According to DFT-PBE, Ni6PtFe in P4/mmm, #123 has a unit cell dimension a of 3.606 Å and a unit-cell edge length c of 7.174 Å.
At the DFT-PBEsol level, a Ge-for-Al substitution (site 3 of 4) in kyanite (Al2SiO5) (1 in 8) (remark: doubtful) shows a total spin magnetic moment of the cell of 0.500 μ_B and a maximum site-projected spin moment of 0.184 μ_B.